Computed values

When Ba$_3$STe$_2$ [P-3m1, #164] is calculated with PBEsol, the hole effective mass (harmonic mean over directions) is 0.436 mₑ.
When YNbO4 [P21/c] is calculated with PBEsol, the hole effective mass (harmonic mean over directions) is 4.313 mₑ, the G$_{VRH}$ is 84.65 GPa, the Young's modulus (Voigt–Reuss–Hill average) is 219.5 GPa, the Poisson's ratio from the Hill-averaged bulk and shear moduli is 0.296 and the polycrystalline longitudinal elastic wave velocity v$_l$ is 7.468 km s⁻¹.
We ran r2SCAN on NaBaAs [P-6m2] and found that its hole effective mass (harmonic mean over directions) is 0.132 mₑ.
When Li$_2$Sr$_2$PSb [P-6m2, #187] is calculated with PBEsol, the hole effective mass (harmonic mean over directions) is 0.259 mₑ, the G$_{VRH}$ is 32.00 GPa, the Young's modulus (Voigt–Reuss–Hill average) is 76.07 GPa, the C11 is 91.99 GPa and the C12 is 20.98 GPa.
We ran AK13 on Al2TeSe4 [I4/m] and found that its hole effective mass (harmonic mean over directions) is 1.571 mₑ.
When Cd5ZnS2Te4 [P3m1] is calculated with r2SCAN+SOC, the hole effective mass (harmonic mean over directions) is 0.192 mₑ.
We ran GAM on AlSbSiS [P3m1, #156] (remark: doubtful) and found that its hole effective mass (harmonic mean over directions) is 0.237 mₑ.
We ran PBEsol on TlYTe$_2$ [R3m, #160] (remark: doubtful: the gap is so narrow that the bands may be inverted) and found that its hole effective mass (harmonic mean over directions) is 0.209 mₑ.